{"compound": "HfZrSnN", "space_group": "P-6m2", "method": "DFT (r2SCAN)", "σ_abs/V for a small spherical nanoparticle in water at λ = 400–700 nm [μm²/μm³]": 15, "σ_abs/V for a small spherical nanoparticle in water at λ = 700–1350 nm [μm²/μm³]": 5.5}
{"compound": "Sc2Rh3Zn", "space_group": "P-3m1", "method": "DFT (r2SCAN)", "electric field gradient Vzz at Sc [×10²¹ V/m²]": 0.77, "η of the EFG at Sc": 0.00, "Sc quadrupolar coupling constant CQ (absolute value) [MHz]": 4.09, "highest Sc NQR frequency [MHz]": 0.877, "electric field gradient Vzz at Zn [×10²¹ V/m²]": -0.98, "η of the EFG at Zn": 0.00}
{"compound": "Tl2Nb6VCl18", "space_group": "R-3", "method": "r2SCAN+U", "vanadium 3d band centre (filled states only, valence band top at zero) [eV]": -1.15, "occupation n_3p per Cl atom": 5.3, "chlorine 3p band centre (filled states only, valence band top at zero) [eV]": -4.51}
{"compound": "ScIrGe", "space_group": "Pnma", "method": "DFT (r2SCAN)", "remark": "metallic, and in good metals electrons carry most of the heat", "electronic thermal conductivity from the Wiedemann–Franz law at 300 K [W/m·K]": 7.5, "Pugh's ratio B/G": 2.13, "vl [km s⁻¹]": 5.12, "shear wave velocity [km s⁻¹]": 2.75, "average sound velocity [km s⁻¹]": 3.07, "Debye temperature [K]": 358, "minimum phonon thermal conductivity [W/m·K]": 0.91}
{"compound": "YAlSe3", "space_group": "Ama2", "method": "r2SCAN+rVV10", "formation energy relative to the convex hull [meV atom⁻¹]": 35, "cohesive energy [eV per atom]": 4.80, "calculated density [g cm⁻³]": 4.06}
{"compound": "Ca3MgSn", "space_group": "Cmcm", "method": "DFT (r2SCAN)", "nearest-neighbour Mg–Sn distance [angstrom]": 3.00, "nearest-neighbour Ca–Sn distance [angstrom]": 3.14}
{"compound": "Zr4Sn", "space_group": "Imma", "method": "DFT (r2SCAN)", "ε2^inter(3 eV)": 17, "ε2^inter(5 eV)": 9.7}
{"compound": "VAl", "space_group": "P21/m", "method": "DFT (r2SCAN)", "partial DOS of V 3d states at EF per eV and V atom": 0.064, "partial DOS of Al 3p states at EF per eV and Al atom": 0.016}